Relaxed structures from a DFT study of HCO adsorbed on Mo(321) precovered with 2.4 (Cp) per nm²

They can include metastable forms and reference structures, such as a clean host or a free molecule. Learned potentials proposed many of the starting structures, and made any amorphous part.

A slab (C21H21Mo99O), relaxed in rev-vdW-DF2 with the first 45 atoms held:
142
Lattice="13.6343 0 0 -5.9991 12.2436 0 0 0 25" pbc="T T F"
Mo 0 0 6
Mo 2.363 1.36 6
Mo 4.727 2.721 6
Mo 7.09 4.081 6
Mo 9.453 5.442 6
Mo -1.818 6.802 6
Mo 0.545 8.162 6
Mo 2.909 9.523 6
Mo 5.272 10.883 6
Mo 9.271 0.291 6.841
Mo 11.635 1.652 6.841
Mo 0.364 3.012 6.841
Mo 2.727 4.373 6.841
Mo 5.09 5.733 6.841
Mo 7.453 7.093 6.841
Mo -3.818 8.454 6.841
Mo -1.454 9.814 6.841
Mo 0.909 11.175 6.841
Mo 4.908 0.583 7.683
Mo 7.272 1.943 7.683
Mo 9.635 3.304 7.683
Mo -1.636 4.664 7.683
Mo 0.727 6.025 7.683
Mo 3.09 7.385 7.683
Mo 5.454 8.745 7.683
Mo 7.817 10.106 7.683
Mo -3.454 11.466 7.683
Mo 0.545 0.875 8.525
Mo 2.909 2.235 8.525
Mo 5.272 3.595 8.525
Mo 7.635 4.956 8.525
Mo 9.998 6.316 8.525
Mo -1.272 7.677 8.525
Mo 1.091 9.037 8.525
Mo 3.454 10.397 8.525
Mo 5.817 11.758 8.525
Mo 9.817 1.166 9.366
Mo 12.18 2.526 9.366
Mo 0.909 3.887 9.366
Mo 3.272 5.247 9.366
Mo 5.636 6.608 9.366
Mo 7.999 7.968 9.366
Mo -3.272 9.328 9.366
Mo -0.909 10.689 9.366
Mo 1.454 12.049 9.366
Mo 3.097 0.126 10.225
Mo 5.453 1.478 10.245
Mo 7.801 2.825 10.236
Mo 10.175 4.184 10.199
Mo -1.102 5.555 10.212
Mo 1.271 6.914 10.218
Mo 3.637 8.27 10.223
Mo 6.008 9.638 10.209
Mo -5.262 11.008 10.22
Mo -3.088 7.193 11.01
Mo 4.025 11.285 11.034
Mo 12.389 0.416 11.067
Mo 1.107 1.786 11.087
Mo 3.483 3.134 11.071
Mo 5.815 4.493 11.052
Mo 8.204 5.848 11.058
Mo -0.718 8.573 11.067
Mo 1.662 9.93 11.062
Mo 8.018 0.665 11.875
Mo 10.364 2.051 11.862
Mo -0.935 3.427 11.863
Mo 1.447 4.792 11.883
Mo 3.795 6.146 11.906
Mo 6.183 7.494 11.856
Mo 8.559 8.856 11.89
Mo -2.733 10.235 11.886
Mo -0.359 11.562 11.861
Mo 8.384 3.704 12.717
Mo 6.578 10.495 12.741
Mo 3.683 0.982 12.849
Mo 10.724 5.089 12.768
Mo -0.511 6.418 12.751
Mo 1.833 7.781 12.777
Mo 4.224 9.149 12.755
Mo -4.712 11.851 12.794
Mo 6.043 2.365 12.854
Mo 1.533 2.682 13.453
Mo 3.917 3.985 13.452
Mo 6.366 5.422 13.508
Mo -2.557 8.078 13.514
Mo -0.201 9.425 13.478
Mo 2.143 10.752 13.481
Mo 4.535 12.193 13.531
Mo 12.853 1.259 13.573
Mo 8.716 6.712 13.555
Mo -0.378 4.303 14.213
Mo 6.316 0.028 14.3
Mo 8.638 1.464 14.302
Mo 10.902 2.958 14.286
Mo 4.418 6.95 14.293
Mo 6.757 8.411 14.27
Mo -4.567 9.786 14.302
Mo -2.152 11.083 14.346
Mo 1.941 5.638 14.494
C 4.623 2.299 14.88
C 3.783 1.058 15.257
H 4.106 3.244 15.307
C -2.235 9.007 15.377
C 5.963 2.094 15.499
C 7.579 5.74 15.548
C 11.688 0.293 15.609
H 2.806 1.298 15.71
H 6.648 2.927 15.678
C 10.204 0.366 15.815
H 8.127 4.834 15.818
C 6.103 5.813 15.789
C 8.142 7.062 15.892
O -3.161 9.972 15.866
H 6.224 11.623 15.875
C 12.241 1.607 15.964
H 0.327 7.734 15.984
C 4.718 0.188 16.067
C 9.912 1.78 16.229
C 0.959 6.88 16.207
C 5.821 7.221 16.218
H 9.187 7.207 16.181
H -1.58 8.677 16.206
C 5.953 0.911 16.309
H -0.355 1.746 16.274
H 5.651 4.973 16.33
C 0.519 5.516 16.338
H 3.723 11.776 16.336
C 11.183 2.473 16.429
H -0.537 5.211 16.435
C 7.089 7.914 16.401
C 2.359 6.92 16.456
H 2.945 7.839 16.503
C 1.668 4.73 16.703
C 2.793 5.588 16.768
H -1.644 11.723 16.819
H 9.058 2.03 16.874
H 1.672 3.661 16.909
H 4.995 7.475 16.89
H 6.662 0.688 17.107
H 11.323 3.327 17.093
H 3.793 5.288 17.063
H 7.245 8.756 17.076

A slab (C21H21Mo99O), relaxed in rev-vdW-DF2 with the first 45 atoms held:
142
Lattice="13.6343 0 0 -5.9991 12.2436 0 0 0 25" pbc="T T F"
Mo 0 0 6
Mo 2.363 1.36 6
Mo 4.727 2.721 6
Mo 7.09 4.081 6
Mo 9.453 5.442 6
Mo -1.818 6.802 6
Mo 0.545 8.162 6
Mo 2.909 9.523 6
Mo 5.272 10.883 6
Mo 9.271 0.291 6.841
Mo 11.635 1.652 6.841
Mo 0.364 3.012 6.841
Mo 2.727 4.373 6.841
Mo 5.09 5.733 6.841
Mo 7.453 7.093 6.841
Mo -3.818 8.454 6.841
Mo -1.454 9.814 6.841
Mo 0.909 11.175 6.841
Mo 4.908 0.583 7.683
Mo 7.272 1.943 7.683
Mo 9.635 3.304 7.683
Mo -1.636 4.664 7.683
Mo 0.727 6.025 7.683
Mo 3.09 7.385 7.683
Mo 5.454 8.745 7.683
Mo 7.817 10.106 7.683
Mo -3.454 11.466 7.683
Mo 0.545 0.875 8.525
Mo 2.909 2.235 8.525
Mo 5.272 3.595 8.525
Mo 7.635 4.956 8.525
Mo 9.998 6.316 8.525
Mo -1.272 7.677 8.525
Mo 1.091 9.037 8.525
Mo 3.454 10.397 8.525
Mo 5.817 11.758 8.525
Mo 9.817 1.166 9.366
Mo 12.18 2.526 9.366
Mo 0.909 3.887 9.366
Mo 3.272 5.247 9.366
Mo 5.636 6.608 9.366
Mo 7.999 7.968 9.366
Mo -3.272 9.328 9.366
Mo -0.909 10.689 9.366
Mo 1.454 12.049 9.366
Mo 3.085 0.125 10.22
Mo 5.462 1.467 10.224
Mo 7.817 2.831 10.222
Mo 10.176 4.197 10.216
Mo -1.096 5.566 10.215
Mo 1.276 6.919 10.22
Mo 3.645 8.272 10.231
Mo 6.001 9.632 10.227
Mo -5.272 11.003 10.208
Mo 5.843 4.484 11.013
Mo 8.197 5.844 11.048
Mo 4.019 11.29 11.032
Mo 12.387 0.409 11.062
Mo 1.108 1.78 11.082
Mo 3.48 3.145 11.069
Mo -3.067 7.218 11.059
Mo -0.716 8.588 11.075
Mo 1.672 9.939 11.074
Mo 7.995 0.68 11.924
Mo 10.364 2.044 11.862
Mo -0.925 3.417 11.877
Mo 1.442 4.785 11.871
Mo 3.808 6.124 11.93
Mo 6.179 7.476 11.921
Mo 8.544 8.852 11.861
Mo -2.739 10.23 11.867
Mo -0.363 11.588 11.881
Mo 10.732 5.058 12.739
Mo 6.581 10.48 12.737
Mo 3.683 0.977 12.754
Mo 6.028 2.356 12.751
Mo 8.381 3.71 12.769
Mo -0.513 6.421 12.763
Mo 1.822 7.783 12.756
Mo 4.23 9.149 12.78
Mo -4.734 11.867 12.796
Mo 1.617 2.667 13.447
Mo 3.956 3.979 13.433
Mo 2.147 10.773 13.447
Mo 6.368 5.352 13.518
Mo -2.573 8.078 13.543
Mo -0.2 9.483 13.455
Mo 4.546 12.171 13.519
Mo 12.871 1.24 13.57
Mo 8.732 6.766 13.556
Mo -0.369 4.274 14.205
Mo -2.165 11.115 14.192
Mo 8.604 1.504 14.301
Mo 10.914 2.942 14.274
Mo 4.239 7.017 14.305
Mo -4.544 9.754 14.291
Mo 6.828 8.236 14.395
Mo 6.135 0.207 14.485
Mo 1.896 5.611 14.484
C 5.746 5.812 15.462
C 11.758 0.261 15.562
C 10.027 7.164 15.594
C 10.28 0.34 15.795
H -3.06 6.253 15.847
O 5.715 7.152 15.849
C 8.559 7.219 15.847
H 6.294 11.589 15.826
C 12.323 1.575 15.915
H 4.456 2.265 15.936
C -3.063 8.493 15.917
H 1.078 8.056 16.108
C 5.132 1.449 16.179
H -0.273 1.695 16.232
C 10.001 1.746 16.23
H -2.021 8.655 16.204
C 4.743 0.072 16.34
H 5.488 5.165 16.323
H -0.646 5.988 16.314
C 1.346 7.016 16.274
C 8.252 8.62 16.271
H 3.824 11.735 16.315
C 6.534 1.543 16.414
C 11.27 2.436 16.409
H 7.093 2.481 16.431
C 0.443 5.914 16.353
H 8.09 6.373 16.354
C -4.125 9.343 16.418
H -2.3 11.976 16.446
C 2.678 6.516 16.474
C 1.208 4.73 16.614
C 7.015 0.231 16.744
C 2.584 5.094 16.678
H 3.554 7.139 16.687
C -0.079 11.576 16.707
H 0.806 3.735 16.807
H 9.176 2.006 16.9
H 3.407 4.425 16.915
H 7.406 8.856 16.926
H -0.036 10.514 16.936
H 2.026 12.211 17.042
H 11.419 3.281 17.082
H -3.978 10.194 17.084

A slab (C21H21Mo99O), relaxed in rev-vdW-DF2 with the first 45 atoms held:
142
Lattice="13.6343 0 0 -5.9991 12.2436 0 0 0 25" pbc="T T F"
Mo 0 0 6
Mo 2.363 1.36 6
Mo 4.727 2.721 6
Mo 7.09 4.081 6
Mo 9.453 5.442 6
Mo -1.818 6.802 6
Mo 0.545 8.162 6
Mo 2.909 9.523 6
Mo 5.272 10.883 6
Mo 9.271 0.291 6.841
Mo 11.635 1.652 6.841
Mo 0.364 3.012 6.841
Mo 2.727 4.373 6.841
Mo 5.09 5.733 6.841
Mo 7.453 7.093 6.841
Mo -3.818 8.454 6.841
Mo -1.454 9.814 6.841
Mo 0.909 11.175 6.841
Mo 4.908 0.583 7.683
Mo 7.272 1.943 7.683
Mo 9.635 3.304 7.683
Mo -1.636 4.664 7.683
Mo 0.727 6.025 7.683
Mo 3.09 7.385 7.683
Mo 5.454 8.745 7.683
Mo 7.817 10.106 7.683
Mo -3.454 11.466 7.683
Mo 0.545 0.875 8.525
Mo 2.909 2.235 8.525
Mo 5.272 3.595 8.525
Mo 7.635 4.956 8.525
Mo 9.998 6.316 8.525
Mo -1.272 7.677 8.525
Mo 1.091 9.037 8.525
Mo 3.454 10.397 8.525
Mo 5.817 11.758 8.525
Mo 9.817 1.166 9.366
Mo 12.18 2.526 9.366
Mo 0.909 3.887 9.366
Mo 3.272 5.247 9.366
Mo 5.636 6.608 9.366
Mo 7.999 7.968 9.366
Mo -3.272 9.328 9.366
Mo -0.909 10.689 9.366
Mo 1.454 12.049 9.366
Mo 3.085 0.123 10.22
Mo 5.464 1.478 10.225
Mo 7.825 2.837 10.23
Mo 10.182 4.197 10.229
Mo -1.084 5.558 10.219
Mo 1.269 6.922 10.233
Mo 3.641 8.26 10.217
Mo 6.001 9.63 10.217
Mo -5.276 11.004 10.211
Mo 8.2 5.859 11.039
Mo 4.015 11.273 10.98
Mo 12.381 0.408 11.081
Mo 1.115 1.776 11.076
Mo 3.478 3.155 11.071
Mo 5.857 4.504 11.077
Mo -3.066 7.214 11.056
Mo -0.712 8.583 11.075
Mo 1.657 9.938 11.062
Mo 7.993 0.684 11.928
Mo 10.356 2.049 11.89
Mo -0.911 3.41 11.894
Mo 1.424 4.763 11.909
Mo 3.815 6.147 11.9
Mo 6.171 7.48 11.925
Mo 8.551 8.859 11.862
Mo -2.749 10.227 11.875
Mo -0.366 11.588 11.873
Mo 10.78 5.05 12.733
Mo 1.853 7.762 12.75
Mo 4.203 9.142 12.737
Mo 3.69 0.98 12.762
Mo 6.008 2.349 12.771
Mo 8.381 3.696 12.796
Mo -0.554 6.425 12.793
Mo 6.565 10.489 12.769
Mo -4.718 11.873 12.789
Mo -0.205 9.471 13.443
Mo 2.16 10.774 13.43
Mo 12.875 1.276 13.502
Mo 1.599 2.608 13.452
Mo 3.987 4.037 13.471
Mo 6.315 5.346 13.467
Mo 8.72 6.75 13.51
Mo -2.569 8.059 13.539
Mo 4.528 12.085 13.488
Mo 2.01 5.581 14.195
Mo -2.16 11.096 14.202
Mo 8.515 1.556 14.293
Mo 10.93 2.833 14.265
Mo 6.792 8.343 14.319
Mo -4.545 9.755 14.295
Mo 6.174 0.175 14.473
Mo -0.419 4.174 14.501
Mo 4.311 7.075 14.497
C 10.945 0.741 15.327
C 9.996 7.071 15.516
H 10.541 6.158 15.742
O 10.052 1.72 15.826
C 8.527 7.136 15.795
H 3.14 9.614 15.767
C -3.072 8.389 15.866
C 3.622 8.68 16.049
H 11.653 0.414 16.115
H 4.812 2.267 16.155
H -2.029 8.524 16.167
C 5.033 8.496 16.211
H 5.735 9.341 16.158
C 5.418 1.375 16.294
C 0.86 4.795 16.311
H 8.079 6.278 16.307
C 8.252 8.527 16.266
C 4.926 0.033 16.436
C 6.847 1.332 16.404
H 1.405 2.608 16.442
C 0.633 3.377 16.433
H 1.859 5.243 16.416
C 2.974 7.472 16.429
C -4.119 9.232 16.405
H 7.493 2.213 16.491
C -0.405 5.465 16.49
H -0.567 6.539 16.472
H 1.895 7.355 16.503
H -2.128 12.006 16.578
C 1.237 12.212 16.635
C -0.756 3.186 16.67
C -1.391 4.463 16.696
C 5.248 7.168 16.725
C 0.061 11.419 16.654
C 3.984 6.54 16.835
H 0.024 10.344 16.816
H 2.253 11.862 16.806
H 12.391 2.237 16.869
H 11.187 4.627 16.9
H 6.194 6.726 17.021
H 7.467 8.752 16.989
H -3.958 10.063 17.094
H 3.828 5.525 17.192

A slab (C20H20Mo99), relaxed in rev-vdW-DF2 with the first 45 atoms held:
139
Lattice="13.6343 0 0 -5.9991 12.2436 0 0 0 25" pbc="T T F"
Mo 0 0 6
Mo 2.363 1.36 6
Mo 4.727 2.721 6
Mo 7.09 4.081 6
Mo 9.453 5.442 6
Mo -1.818 6.802 6
Mo 0.545 8.162 6
Mo 2.909 9.523 6
Mo 5.272 10.883 6
Mo 9.271 0.291 6.841
Mo 11.635 1.652 6.841
Mo 0.364 3.012 6.841
Mo 2.727 4.373 6.841
Mo 5.09 5.733 6.841
Mo 7.453 7.093 6.841
Mo -3.818 8.454 6.841
Mo -1.454 9.814 6.841
Mo 0.909 11.175 6.841
Mo 4.908 0.583 7.683
Mo 7.272 1.943 7.683
Mo 9.635 3.304 7.683
Mo -1.636 4.664 7.683
Mo 0.727 6.025 7.683
Mo 3.09 7.385 7.683
Mo 5.454 8.745 7.683
Mo 7.817 10.106 7.683
Mo -3.454 11.466 7.683
Mo 0.545 0.875 8.525
Mo 2.909 2.235 8.525
Mo 5.272 3.595 8.525
Mo 7.635 4.956 8.525
Mo 9.998 6.316 8.525
Mo -1.272 7.677 8.525
Mo 1.091 9.037 8.525
Mo 3.454 10.397 8.525
Mo 5.817 11.758 8.525
Mo 9.817 1.166 9.366
Mo 12.18 2.526 9.366
Mo 0.909 3.887 9.366
Mo 3.272 5.247 9.366
Mo 5.636 6.608 9.366
Mo 7.999 7.968 9.366
Mo -3.272 9.328 9.366
Mo -0.909 10.689 9.366
Mo 1.454 12.049 9.366
Mo 3.091 0.119 10.219
Mo 5.46 1.478 10.226
Mo 7.819 2.837 10.224
Mo 10.18 4.201 10.223
Mo -1.085 5.559 10.224
Mo 1.273 6.922 10.232
Mo 3.642 8.276 10.223
Mo 6.001 9.632 10.223
Mo -5.269 11 10.213
Mo 8.2 5.857 11.039
Mo 12.395 0.412 11.068
Mo 1.129 1.777 11.064
Mo 3.481 3.153 11.069
Mo 5.852 4.508 11.075
Mo -3.067 7.214 11.059
Mo -0.709 8.577 11.078
Mo 1.66 9.939 11.062
Mo 4.029 11.305 11.059
Mo 7.984 0.698 11.924
Mo 10.363 2.052 11.872
Mo -0.918 3.407 11.884
Mo 1.424 4.764 11.91
Mo 3.809 6.145 11.9
Mo 6.169 7.48 11.928
Mo 8.547 8.855 11.865
Mo -2.739 10.224 11.891
Mo -0.36 11.58 11.879
Mo 10.771 5.037 12.741
Mo 3.689 0.972 12.763
Mo 5.993 2.344 12.766
Mo 8.372 3.71 12.773
Mo -0.553 6.423 12.788
Mo 1.86 7.759 12.759
Mo 4.205 9.129 12.763
Mo 6.569 10.486 12.783
Mo -4.713 11.862 12.783
Mo 12.879 1.256 13.445
Mo 1.616 2.593 13.443
Mo -0.184 9.457 13.449
Mo 2.164 10.767 13.445
Mo 3.981 4.03 13.464
Mo 6.32 5.344 13.463
Mo 8.72 6.746 13.512
Mo -2.566 8.043 13.54
Mo 4.504 12.132 13.465
Mo 8.597 1.551 14.234
Mo 10.878 2.845 14.228
Mo 1.994 5.565 14.209
Mo -2.155 11.072 14.206
Mo 6.787 8.345 14.326
Mo -4.542 9.754 14.297
Mo 6.155 0.155 14.465
Mo -0.404 4.14 14.461
Mo 4.314 7.03 14.495
C 10.002 7.065 15.518
H 10.547 6.153 15.752
C 8.533 7.131 15.794
H 3.083 9.481 15.815
C -3.066 8.383 15.868
H 5.513 2.649 16.082
C 3.591 8.561 16.088
C 5.81 1.617 16.249
H -2.023 8.513 16.172
H 5.692 9.265 16.225
C 7.166 1.128 16.286
H 1.312 2.409 16.343
C 0.548 3.187 16.343
H 8.087 6.273 16.308
C 5.006 8.407 16.252
C 8.255 8.523 16.262
H 8.069 1.77 16.411
C 0.79 4.609 16.36
C 2.971 7.323 16.425
C -4.113 9.227 16.404
C 4.942 0.511 16.477
H 3.855 0.564 16.546
C -0.86 2.986 16.496
H 1.784 5.043 16.522
C -0.479 5.273 16.53
H 1.894 7.183 16.503
H 12.276 2.022 16.607
C -1.485 4.27 16.602
H -0.637 6.346 16.596
C 1.116 11.96 16.58
C 5.252 7.069 16.722
C -0.252 11.588 16.685
H 11.088 4.438 16.782
C 4.004 6.406 16.809
H 1.976 11.318 16.752
H -0.62 10.592 16.926
H 6.208 6.642 17.006
H 7.471 8.747 16.988
H 3.871 5.375 17.128
H -3.952 10.059 17.091
